Simulation summary

α-cristobalite SiO2(101) slab with 4.9 single Si–OH groups per square nanometer of surface, reaction O-AlMeCl* + NH2 → O-AlCl(CH2)* + NH3 (hydrogen abstraction by a radical; following O-H* + AlMe2Cl → O-AlMeCl* + CH4; the grafted Al is bonded to one O and one OH of the surface), periodic cell with a 1.63 nm² cross section by transition-state theory on HSE06-D3(BJ)//r²SCAN+rVV10 (remark: not checked against measurements; a lower path may exist; depends by tenths of an eV on whether the radical is hydrogen-bonded; depends on whether the radical takes a hydrogen bond) => log10 reaction rate (s⁻¹ per free site, from the gas, 1 Torr, 100 °C) 0.5, log10 reaction rate (s⁻¹ per free site, from the gas, 1 Torr, 200 °C) 1.0, log10 reaction rate (s⁻¹ per free site, from the gas, 1 Torr, 300 °C) 1.4, log10 reaction rate (s⁻¹ per free site, from the gas, 1 Torr, 400 °C) 1.8, base-10 logarithm of the forward reaction rate constant (s⁻¹) from the adsorbed complex at 100 °C 6.5